r2SCAN run on orthorhombic MoTc2B (021) [Cmcm] finished: work function = 4.62 eV
r2SCAN run on cubic IrSi2 (331) [Fm-3m] finished: work function = 4.94 eV